Simulation summary

- parallel GaSe homobilayer undergoing a sliding-induced stacking transition from AbbA BccB to AbbA CaaC, vertical pressure Pz = 4 GPa, site labels in bottom-up order, uppercase anions: LDA (remark: the same calculation in r2SCAN+rVV10 missed its lab check) shear domain-wall width w from the Frenkel-Kontorova (FK) model 2.25 nm